Calculated properties

r2SCAN+rVV10 gives the reaction O-H* + Ge2H6 → O-GeH3* + GeH4 (first ligand exchange; GeH3 = germyl) on α-cristobalite SiO2(101) surface with 4.9 single silanol groups/nm² (cell area 1.63 nm²) a vacuum-referenced highest occupied level of the unreacted slab of -8.31 eV, a slab ε_LUMO referenced to the vacuum level (before reaction) of -1.60 eV and a surface-normal dipole of the simulation cell at the TS minus that of the surface before reaction (positive outwards) of -0.05 e Å.